A (0001) slab of Hg2Ti3C2 [R-3m] was studied in r2SCAN, where its work function equals 4.39 eV.
Within PBEsol, a (12-31) slab of V3Se4 [P6_3/m] is found to have a work function of 4.52 eV.
A (100) slab of Ag3Sc [I4/mmm] was studied in r2SCAN, where its work function equals 3.87 eV.
Within r2SCAN, a (2-1-11) slab of Ti2HfAgSe6 [P-31m] is found to have a work function of 4.99 eV.
Within r2SCAN, a (100) slab of Cr3Si-type SnMo3 is found to have a work function of 4.26 eV.
A (201) slab of Fe4LuP2 [P4_2/mnm] was studied in r2SCAN, where its work function equals 4.05 eV.
A (11-23) slab of Al3VZr2 [R-3m] was studied in r2SCAN, where its work function equals 4.05 eV.
Within r2SCAN, a (11-20) slab of CuPt7Y6 [R-3] is found to have a work function of 3.54 eV.
The (130) surface of Pt3Ag2Au4 [C2/m] was studied in r2SCAN+rVV10, where its work function equals 5.04 eV.
A (0001) slab of Au2Ir3Ta [P-3m1] was studied in r2SCAN, where its work function equals 4.95 eV.
The (210) surface of MgRh3Ge2 [Pnma] was studied in r2SCAN, where its work function equals 4.50 eV.
The (111) surface of MnAl [Pmma] was studied in r2SCAN, where its work function equals 4.44 eV.
The (11-20) surface of ZrOs2 [P63/mmc] was studied in r2SCAN, where its work function equals 4.49 eV.
Within PBEsol, a (10-11) slab of CuBaGe [P6_3/mmc] is found to have a work function of 2.98 eV.
Within r2SCAN, a (331) slab of L21 GaHfCo2 is found to have a work function of 3.83 eV.
Within r2SCAN+rVV10, a (100) slab of CuSbTe [C2/m] is found to have a work function of 4.03 eV.
A (102) slab of chalcopyrite-type CuPN2 was studied in r2SCAN+rVV10, where its work function equals 5.54 eV.
Within r2SCAN, a (110) slab of Ga2ZrGe [I-4m2] is found to have a work function of 4.05 eV.
Within PBEsol, the (10-17) surface of LuHfN2 [R-3m] is found to have a work function of 2.69 eV.
Within r2SCAN, a (0001) slab of Ga2Ta4C3 [P-3m1] is found to have a work function of 4.49 eV.
A (0001) slab of V17LuB36 [P6/mmm] was studied in r2SCAN, where its work function equals 3.39 eV.
Within r2SCAN, a (110) slab of Ru2FeTa [Fm-3m] is found to have a work function of 4.70 eV.
A (112) slab of Re4W2NbTa2 [I4/mmm] was studied in r2SCAN, where its work function equals 4.53 eV.
Within PBEsol, a (21-30) slab of PdBa [P6_3/mmc] is found to have a work function of 2.29 eV.